Computed values

Task: estimate the DFT (PBEsol) result for the band of the rock of CH3 bonded to C (mixed with the C-C stretch of CH3 bonded to C; 2 modes per cell) at the reacting site before the step O-Ru(EtCp)* + N2H4 → O-Ru(NHNH2)* + EtCpH (earlier: Ru(EtCp)(dmpd) binds at O-H and loses dmpd as Hdmpd; dmpd = 2,4-dimethylpentadienyl) on Q³ α-cristobalite SiO2(101) surface (4.9 SiOH nm⁻²) (A_cell = 1.6 nm²) (remark: such values missed their lab check in r2SCAN+rVV10; another conformer than in r2SCAN+rVV10).
Answer: mean harmonic wavenumber weighted by IR intensity 1048 cm⁻¹

Task: estimate the rev-vdW-DF2 result for the band of the bend of CH bonded to two C and two Mo (mixed with the C-C stretch of CH bonded to two C and two Mo; C-C stretch of CH bonded to two C and Mo; the 5th highest in wavenumber of 7 such; one mode per cell) at the reacting site before the step C5H5* → C5H4* + H* (earlier: Cp is adsorbed alone) on pristine Mo(110) slab (A_cell = 1.1 nm²) (remark: such values missed their lab check in r2SCAN+rVV10).
Answer: harmonic frequency 971 cm⁻¹

Q: What does DFT (PBEsol) give for the band of the bend of NH bonded to two Si (mixed with the antisymmetric Si-N stretch of NH bonded to two Si; the 2nd highest in wavenumber of 3 such; one mode per cell) at the reacting site after the step N-H* + B2H6 → N-B2H5* + H2 on β-Si3N4(0001) with 6.0 NH2 and 6.0 NH per nm² (1.5 nm² cell) (remark: such values missed their lab check in r2SCAN+rVV10; the product may have lower forms)?
A: The harmonic frequency is 1092 cm⁻¹.

Q: What does rev-vdW-DF2 give for the band of the bend of CH bonded to Al and two C (mixed with the bend of CH bonded to two C; one mode per cell) at the reacting site after the step RuCp2 → Ru(C5H5)* + C5H5* on pristine Al(111) slab (A_cell = 1.1 nm²) (remark: such values missed their lab check in r2SCAN+rVV10; the product may have lower forms)?
A: The harmonic frequency is 710 cm⁻¹.